Al$_{2}$CuIr$_{2}$NiZr$_{2}$ (No. 115) by r²SCAN -> average DOS within approximately ±0.4 eV of the Fermi level 0.609 states/eV per atom
VRuCoSi3 (R3m) by AM05 -> average DOS within approximately ±0.4 eV of the Fermi level 0.616 states/eV per atom
BeCu$_{3}$Se$_{2}$Te$_{2}$ (No. 5) by r²SCAN -> theoretical density 5.850 g/cm3, ⟨d$_{NN}$⟩ 2.328 angstrom, lattice parameter along the a axis 12.47 angstrom, lattice parameter b 5.569 angstrom, c-axis lattice parameter 5.557 angstrom, lattice angle β of the conventional cell 115.6 deg
CoRhSnTi (No. 216), $\mathrm{Ga_{Sn}}$, 1 out of 8 by r²SCAN (remark: not the ground state) -> substitution energy E$_{sub}$ -0.45 eV
CrO$_{5}$P (No. 85), freestanding sheet, thickness of 2 layers by HISS -> electron affinity (EA) 5.53 eV
Al$_{2}$Cu$_{3}$Zn (0 0 1) (No. 74), slab thickness = 6.3 Å by vdW-DF2 (remark: doubtful) -> average DOS within approximately ±0.2 eV of the Fermi level 0.256 states/eV per atom
HgSe$_{2}$Te, $\mathrm{Sb_{Se}}$ in a sheet, 1 out of 24 by PBEsol -> net magnetic moment of the simulation cell (spin only) 1 μ_B, maximum spin magnetic moment on a single atom 0.086 μ_B
InO$_{14}$Sc$_{3}$Si$_{4}$ (No. 166) by PBEsol -> enthalpy of formation -3.01 eV per atom
Nb3MoRu2 (P4/mmm) by PBEsol -> enthalpy of formation -0.20 eV per atom
CCoCr$_{2}$ (1 0 0) (No. 62), slab thickness = 7.7 Å by r²SCAN (remark: doubtful: it includes the strain energy of another functional's geometry) -> surface energy per unit area 2.94 J m-2
Bi$_{3}$Cd$_{2}$Ge$_{2}$P (No. 5) by PBEsol -> average bond length from Bi to its 4 closest atoms 2.820 angstrom
SrNi2F6 (P-31m), (11-20) surface, 10.4 Å film by optPBE-vdW -> electron affinity (EA) 5.26 eV
Cd$_{3}$SeTe$_{2}$ (No. 115), $\mathrm{I_{Te}}$ (site 2 of 3), 1 out of 8 by PBEsol -> computed widest band gap in the vicinity of the Fermi level 0.389 eV, computed highest occupied to lowest unoccupied eigenvalue gap 0.000 eV
Sn4GeS4Se6 (Cm), sheet, 2 layers by r2SCAN+D3(BJ)-ATM -> energy of cleavage 0.25 J m-2
Al$_{5}$Cu$_{2}$ (No. 166), $\mathrm{In_{Al}}$ (next to 12 Al), 1 out of 35 by HSE06 -> average DOS within approximately ±0.4 eV of the Fermi level 0.293 states/eV per atom
Ca$_{2}$I$_{6}$Mn (No. 148) by r2SCAN+rVV10 (remark: doubtful) -> electron band mass 2.53 m_e